Relaxed structures from a DFT study of interstitial O near the interface of SiO2 on the polar faces of 4H-SiC

They can include metastable forms and reference structures, such as a clean host or a free molecule. Learned potentials proposed many of the starting structures, and made any amorphous part.

A periodic cell (C182H16O127Si240, charge -1, net moment 1 μB), relaxed in HSE06:
565
Lattice="10.6704 11.089 0 -11.524 11.089 0 -0.8096 0.6209 25.9901" pbc="T T T"
C 3.638 15.716 0.516
C -7.923 7.625 0.639
C 0.968 5.291 0.749
C 6.192 6.824 0.678
C -4.94 6.858 0.703
C 3.181 7.579 0.691
C -2.831 9.045 0.698
C 8.293 9.034 0.719
C -6.585 12.741 0.691
C 4.513 12.705 0.653
C 0.561 16.382 0.737
C 1.903 2.376 0.82
C -1.072 3.046 0.82
C -1.912 6.07 0.801
C 0.193 8.281 0.818
C -5.784 9.818 0.806
C 5.319 9.794 0.789
C 2.331 10.525 0.777
C -8.762 10.568 0.784
C -0.661 11.196 0.776
C 10.444 11.203 0.795
C -3.549 12.138 0.753
C 7.55 12.124 0.751
C 1.476 13.453 0.767
C -1.491 14.137 0.81
C -4.473 14.979 0.798
C 6.612 14.969 0.787
C -2.316 17.148 0.829
C -0.23 19.377 0.824
C 4.059 4.597 1.007
Si 3.213 13.97 1.238
Si 2.337 16.937 1.183
Si 2.746 5.85 1.253
Si -3.24 7.327 1.34
Si 4.886 8.049 1.316
Si -6.215 8.085 1.341
Si -4.057 10.333 1.294
Si 7.039 10.313 1.281
Si 5.316 16.211 1.296
Si -3.656 18.4 1.348
Si 0.617 3.577 1.416
Si -2.352 4.318 1.397
Si -0.221 6.58 1.445
Si 1.924 8.785 1.354
Si -1.106 9.493 1.374
Si 4.042 11.013 1.362
Si -7.048 11.05 1.381
Si -10.052 11.749 1.415
Si 1.055 11.725 1.377
Si -4.917 13.272 1.37
Si 6.175 13.251 1.353
Si -7.894 13.949 1.367
Si 0.2 14.657 1.395
Si -2.77 15.404 1.409
Si -5.748 16.216 1.358
Si 1.48 19.912 1.358
Si -1.531 20.588 1.395
Si -1.875 12.448 1.512
Si 9.215 12.449 1.52
Si -0.635 17.669 1.452
C 2.334 16.926 3.135
C 2.732 5.839 3.21
C -3.219 7.318 3.23
C -6.213 8.065 3.225
C 4.894 8.054 3.221
C -4.057 10.311 3.209
C 7.041 10.303 3.202
C 4.044 11.023 3.247
C 6.174 13.231 3.242
C 3.203 13.977 3.168
C 5.307 16.194 3.198
C -3.634 18.401 3.241
C 1.488 19.89 3.246
C 0.625 3.601 3.294
C -2.357 4.353 3.27
C -0.223 6.567 3.303
C 1.909 8.792 3.252
C -1.094 9.516 3.262
C -7.053 11.031 3.263
C -10.047 11.746 3.293
C 1.052 11.748 3.264
C -1.911 12.472 3.346
C -4.919 13.238 3.258
C -7.904 13.95 3.268
C 0.207 14.69 3.273
C -2.774 15.44 3.282
C -5.762 16.2 3.26
C -0.635 17.654 3.304
C -1.515 20.604 3.276
C 9.183 12.469 3.353
Si 4.452 6.334 3.845
Si -4.499 8.568 3.838
Si 6.598 8.559 3.838
Si 4.891 14.467 3.843
Si 1.927 15.206 3.825
Si 4.03 17.424 3.827
Si 0.217 1.888 3.939
Si 2.342 4.118 3.868
Si -0.648 4.84 3.901
Si -3.654 5.592 3.852
Si 1.493 7.07 3.884
Si -1.513 7.8 3.888
Si -7.481 9.301 3.874
Si 3.616 9.289 3.862
Si 0.628 10.017 3.88
Si -2.362 10.745 3.905
Si 8.73 10.742 3.907
Si -5.345 11.517 3.876
Si 5.749 11.506 3.863
Si -8.335 12.244 3.908
Si 2.768 12.254 3.855
Si -0.202 12.975 3.924
Si -3.214 13.718 3.903
Si 7.876 13.716 3.893
Si -6.202 14.472 3.878
Si -1.065 15.925 3.9
Si -4.065 16.683 3.884
Si 1.081 18.156 3.859
Si -1.935 18.887 3.894
Si 0.197 21.107 3.895
C -3.652 5.593 5.745
C 4.46 6.338 5.749
C -4.504 8.562 5.739
C 6.598 8.558 5.742
C 4.892 14.464 5.745
C 1.926 15.208 5.738
C 4.032 17.427 5.731
C 0.205 1.888 5.811
C 2.345 4.116 5.769
C -0.652 4.845 5.78
C 1.489 7.073 5.773
C -1.512 7.805 5.772
C -7.483 9.296 5.768
C 3.614 9.296 5.763
C 0.624 10.027 5.777
C 8.728 10.746 5.787
C -2.368 10.751 5.785
C -5.349 11.502 5.768
C 5.749 11.499 5.757
C -8.337 12.243 5.797
C 2.764 12.255 5.761
C -0.218 12.981 5.8
C -3.219 13.717 5.783
C 7.873 13.716 5.774
C -6.201 14.464 5.773
C -1.071 15.932 5.779
C -4.065 16.683 5.77
C 1.075 18.156 5.755
C -1.932 18.89 5.778
C 0.199 21.109 5.788
Si 0.642 3.622 6.39
Si -2.368 4.357 6.371
Si 2.765 5.841 6.392
Si -0.217 6.576 6.375
Si -3.23 7.324 6.36
Si -6.207 8.06 6.372
Si 4.892 8.062 6.373
Si 1.911 8.796 6.391
Si -1.082 9.527 6.398
Si -4.076 10.273 6.399
Si 7.019 10.27 6.397
Si -7.053 11.015 6.405
Si 4.042 11.018 6.388
Si -10.04 11.746 6.418
Si 1.062 11.751 6.402
Si -1.937 12.479 6.388
Si 9.155 12.477 6.387
Si -4.929 13.222 6.389
Si 6.163 13.219 6.376
Si -7.905 13.972 6.401
Si 3.193 13.974 6.386
Si 0.223 14.711 6.383
Si -2.785 15.445 6.383
Si -5.784 16.198 6.37
Si 5.307 16.194 6.358
Si 2.343 16.926 6.384
Si -0.635 17.662 6.374
Si -3.651 18.414 6.371
Si 1.487 19.88 6.395
Si -1.509 20.613 6.404
C -2.367 4.354 8.248
C -0.213 6.58 8.248
C -3.234 7.33 8.237
C 5.302 16.197 8.242
C -3.657 18.421 8.246
C 0.644 3.623 8.263
C 2.763 5.841 8.286
C -6.207 8.059 8.268
C 4.893 8.064 8.268
C -9.185 8.792 8.285
C 1.91 8.799 8.28
C -1.082 9.532 8.283
C -4.078 10.276 8.291
C 7.017 10.276 8.29
C -7.055 11.013 8.297
C 4.038 11.018 8.287
C -10.044 11.752 8.302
C 1.057 11.757 8.294
C -1.941 12.476 8.261
C 9.15 12.474 8.258
C -4.935 13.21 8.268
C 6.156 13.211 8.259
C -7.904 13.967 8.294
C 3.191 13.97 8.286
C 0.224 14.714 8.261
C -2.785 15.442 8.26
C -5.79 16.199 8.251
C 2.337 16.926 8.283
C -0.634 17.667 8.251
C -1.51 20.619 8.288
Si -1.059 3.1 8.842
Si -1.934 6.112 8.821
Si -4.527 14.943 8.84
Si 6.565 14.942 8.832
Si -2.356 17.202 8.828
Si 1.053 5.344 8.903
Si -4.93 6.827 8.887
Si -7.904 7.561 8.917
Si 3.194 7.569 8.908
Si 0.202 8.299 8.898
Si -2.796 9.042 8.902
Si -5.783 9.778 8.925
Si 5.311 9.782 8.921
Si -8.76 10.517 8.919
Si 2.336 10.522 8.915
Si -11.761 11.262 8.909
Si -0.659 11.263 8.907
Si -3.643 12.003 8.919
Si 7.449 12.003 8.914
Si -6.633 12.734 8.942
Si 4.459 12.736 8.939
Si -9.611 13.485 8.921
Si 1.488 13.487 8.925
Si -1.477 14.19 8.852
Si -7.483 15.694 8.913
Si 3.611 15.692 8.917
Si 0.63 16.432 8.912
Si -5.356 17.92 8.891
Si -0.225 19.386 8.904
Si -3.225 20.133 8.906
C -1.05 3.088 10.697
C -1.936 6.117 10.667
C -1.468 14.179 10.712
C -4.537 14.934 10.689
C 6.554 14.933 10.681
C -2.359 17.208 10.676
C 1.051 5.34 10.803
C -4.931 6.826 10.783
C -7.902 7.564 10.822
C 3.196 7.575 10.805
C 0.196 8.293 10.786
C -2.8 9.041 10.795
C -5.785 9.778 10.827
C 5.31 9.784 10.826
C -8.766 10.519 10.805
C 2.329 10.525 10.802
C -11.766 11.271 10.798
C -0.666 11.271 10.798
C -3.642 12.009 10.828
C 7.45 12.009 10.823
C -9.614 13.493 10.819
C 1.483 13.497 10.831
C -7.48 15.694 10.811
C 3.612 15.694 10.824
C 0.626 16.429 10.822
C -5.357 17.919 10.787
C -0.231 19.381 10.794
C -3.228 20.133 10.8
C -6.637 12.731 10.864
C 4.453 12.736 10.87
Si -2.367 4.35 11.082
Si -2.789 15.441 11.092
Si -1.512 1.423 11.447
Si 0.598 3.616 11.427
Si -5.325 5.089 11.386
Si 2.769 5.85 11.413
Si -0.258 6.558 11.384
Si -3.214 7.295 11.383
Si -9.198 8.796 11.419
Si 1.898 8.8 11.41
Si -1.082 9.539 11.391
Si -4.075 10.277 11.437
Si 7.019 10.279 11.438
Si -10.051 11.761 11.399
Si 1.046 11.763 11.407
Si 6.178 13.251 11.448
Si -5.751 16.18 11.384
Si -0.683 17.648 11.399
Si -3.641 18.387 11.388
Si -1.511 20.629 11.394
Si -6.195 8.056 11.463
Si 4.9 8.062 11.459
Si -7.072 10.993 11.48
Si 4.021 10.995 11.482
Si -1.934 12.512 11.453
Si -4.916 13.251 11.451
Si -7.917 13.983 11.477
Si 3.175 13.988 11.501
Si 0.179 14.708 11.458
Si 2.339 16.929 11.453
C -2.362 4.334 12.804
C -2.785 15.425 12.815
C -5.28 5.079 13.266
C 2.789 5.867 13.292
C -0.288 6.527 13.284
C -3.197 7.265 13.277
C -9.219 8.794 13.294
C 1.875 8.794 13.283
C -1.082 9.554 13.259
C -4.078 10.278 13.323
C 7.016 10.279 13.326
C -10.048 11.762 13.252
C 1.046 11.765 13.264
C -5.708 16.171 13.265
C -0.714 17.619 13.3
C -3.626 18.356 13.283
C -1.51 20.644 13.262
C -1.516 1.449 13.42
C 0.559 3.617 13.36
C -6.181 8.053 13.403
C 4.913 8.057 13.402
C -7.077 10.978 13.405
C 4.014 10.976 13.407
C -1.943 12.539 13.427
C -4.905 13.268 13.386
C 6.192 13.265 13.38
C -7.937 14.002 13.422
C 0.135 14.712 13.411
C 2.357 16.946 13.356
C 3.154 14.009 13.465
Si -0.9 4.786 13.821
Si -3.457 5.432 13.784
Si -1.502 7.81 13.839
Si -1.332 15.879 13.844
Si -3.888 16.523 13.789
Si -1.932 18.902 13.847
Si -2.741 2.878 13.864
Si 2.256 4.194 13.927
Si -6.542 6.296 13.919
Si 4.543 6.298 13.898
Si 1.424 7.062 13.861
Si -10.482 10.045 13.876
Si 0.615 10.042 13.878
Si -2.37 10.772 13.922
Si 8.726 10.773 13.923
Si -8.367 12.236 13.948
Si -3.17 13.969 13.872
Si 0.994 18.159 13.894
Si 0.225 1.874 13.968
Si -4.436 8.524 13.95
Si 6.658 8.525 13.955
Si -7.543 9.214 14.037
Si 3.544 9.209 14.04
Si -5.354 11.517 13.966
Si 5.738 11.517 13.966
Si 2.729 12.233 13.963
Si -0.206 12.959 13.992
Si -6.184 14.507 13.952
Si 4.921 14.503 13.959
Si 1.816 15.285 14.041
C -2.368 4.401 15.12
C -2.808 15.494 15.131
H 1.279 7.125 15.307
H 0.836 18.232 15.341
O 2.018 4.526 15.502
O -6.305 6.165 15.547
O 4.731 6.165 15.531
O -1.566 7.942 15.47
O -10.434 10.219 15.518
O 0.662 10.209 15.523
O -1.995 19.035 15.477
O 0.421 1.667 15.627
O -4.116 8.56 15.579
O 6.98 8.562 15.585
O -2.366 10.51 15.55
O 8.727 10.512 15.553
O -5.447 11.527 15.583
O 5.628 11.537 15.581
O -8.583 12.124 15.578
O 2.512 12.111 15.592
O -6.063 14.73 15.585
O 5.086 14.723 15.588
O -7.769 8.944 15.658
O 3.291 8.921 15.657
O -0.011 12.74 15.653
O 1.553 15.586 15.654
Si -2.622 9.001 16.113
Si -3.051 20.094 16.121
H -2.377 4.442 16.204
Si -10.01 11.641 16.203
Si 1.089 11.626 16.22
H -2.827 15.534 16.216
Si -6.418 16.011 16.51
Si 4.75 16.005 16.515
H -0.752 1.782 17.015
Si 2.309 5.13 16.96
O 2.346 6.743 17.092
Si 3.01 8.234 17.121
Si -8.047 8.269 17.123
Si 5.741 11.845 17.149
Si -5.323 11.871 17.142
H -1.144 12.863 17.108
Si 1.964 16.238 17.088
O 2.021 17.851 17.086
O -4.083 12.884 17.324
O 6.968 12.864 17.358
O -7.747 15.682 17.372
O 3.439 15.66 17.392
O -5.34 16.381 17.646
O -4.846 5.286 17.655
O -2.387 8.958 17.681
O -6.656 12.62 17.683
O 4.404 12.578 17.713
O -2.806 20.046 17.69
O 4.462 8.175 17.817
O -9.905 11.498 17.803
O 1.202 11.49 17.82
O -1.127 1.548 17.872
O 1.249 4.364 17.901
O -6.621 8.254 17.864
O 5.978 10.409 17.869
O -5.086 10.456 17.903
O -9.078 9.103 18.049
O -1.526 12.663 17.971
O 2.022 9.093 18.075
O 1.068 15.705 18.321
Si -2.939 13.279 18.393
Si 8.161 13.263 18.369
O -2.406 3.799 18.47
O -2.835 14.903 18.495
O -2.206 6.503 18.692
Si -5.565 9.129 18.701
Si 5.507 9.069 18.652
O -2.627 17.596 18.734
Si -2.76 8.009 18.929
Si -9.656 10.332 18.931
Si -3.184 19.105 18.943
O 6.73 8.086 19.033
Si 1.441 10.327 18.957
O -4.367 8.109 19.057
Si 4.086 13.317 19.124
Si -7.074 13.356 19.067
O -8.655 13.671 19.114
Si -5.24 5.039 19.249
Si -5.728 16.174 19.247
Si 1.678 3.649 19.292
O 2.529 13.713 19.279
O -6.203 14.646 19.41
O 5.019 14.581 19.405
Si -2.425 5.085 19.458
Si -2.883 16.18 19.491
H -6.281 5.945 19.724
O 0.029 10.058 19.682
Si 1.437 14.831 19.651
H -6.732 17.118 19.721
O -0.393 21.122 19.65
O -3.387 12.614 19.797
O 7.786 12.598 19.792
O 0.412 2.936 19.997
O 4.818 9.548 20.017
O -3.892 5.216 20.128
O -6.23 9.632 20.076
O -4.368 16.307 20.117
O 2.141 4.901 20.197
O -2.101 8.624 20.244
O -8.618 10.665 20.152
O 2.487 10.67 20.167
O -6.657 12.319 20.219
O 4.515 12.251 20.243
O 0.073 14.147 20.183
O -2.534 19.735 20.264
O -1.303 4.866 20.59
Si 4.038 10.782 20.685
Si -7.084 10.851 20.693
O -1.796 15.96 20.659
Si -1.066 9.711 20.827
Si -1.461 20.803 20.819
O 1.998 15.778 20.869
Si -0.473 3.608 21.192
O -1.929 10.998 21.308
O 9.26 11.018 21.326
Si -2.889 12.304 21.297
Si 8.278 12.307 21.297
Si -0.963 14.725 21.298
Si 1.743 5.333 21.694
O 1.069 6.797 21.701
O -1.981 13.572 21.749
O -1.503 2.505 21.75
O 0.626 17.822 21.76
O -0.343 9.003 22.075
O -0.696 20.111 22.065
O 0.619 4.245 22.23
O 4.533 10.752 22.225
O -4.221 12.149 22.229
O 6.948 12.083 22.209
Si 1.225 16.371 22.173
O -6.656 10.893 22.257
O 3.163 5.313 22.442
O -0.022 15.349 22.48
Si 0.154 7.629 22.757
Si -0.241 18.745 22.768
Si 5.656 11.572 23.076
Si -5.531 11.72 23.111
O -1.139 6.705 23.164
O -1.54 17.879 23.232
O 2.108 16.635 23.502
O -6.311 12.943 23.841
Si 3.734 5.463 23.944
O 4.866 12.731 23.851
O -6.269 17.162 24.048
O 0.706 19.057 24.048
O -2.267 4.451 24.142
O 1.004 7.95 24.055
O -2.659 15.539 24.127
O 3.544 14.749 24.233
O -6.028 5.976 24.328
O -7.185 8.163 24.273
O -4.484 8.329 24.283
O 4.126 8.385 24.307
O -2.441 10.44 24.337
O 6.214 10.682 24.288
O -4.999 10.773 24.308
O -1.718 13.129 24.347
O -4.718 19.36 24.303
O -1.294 2.051 24.355
O 2.342 9.869 24.433
O -8.682 10.143 24.371
O 0.014 11.199 24.367
O -11.056 11.274 24.363
O 2.282 12.474 24.356
O -8.874 12.717 24.394
O -2.765 21.494 24.37
Si -1.507 5.873 24.488
O -7.703 15.048 24.504
Si -1.909 16.955 24.499
Si 3.232 16.254 24.614
O 2.733 6.419 24.743
Si -5.795 7.514 24.826
Si 5.412 7.538 24.769
Si 2.503 8.195 24.766
Si -8.661 8.581 24.782
Si -3.846 9.76 24.831
Si 3.645 13.245 24.754
Si -7.502 13.49 24.8
Si 7.359 9.708 24.851
Si 1.542 11.135 24.908
Si -9.558 11.359 24.933
Si -1.438 11.624 24.902
Si 9.675 11.65 24.924
Si -2.276 3.12 25.087
Si -2.693 14.204 25.077
O -0.12 5.656 25.332
O -0.495 16.755 25.313
O -2.56 6.769 25.354
O -4.041 13.223 25.367
O 7.06 13.213 25.37
O -2.945 17.822 25.39
H 1.059 3.023 25.714
H -0.61 8.846 25.714
H 4.459 10.397 25.687
H -6.629 10.46 25.705
H 0.586 14.075 25.662
H -5.283 15.62 25.693
H 5.836 15.579 25.682
H -1.062 19.955 25.72
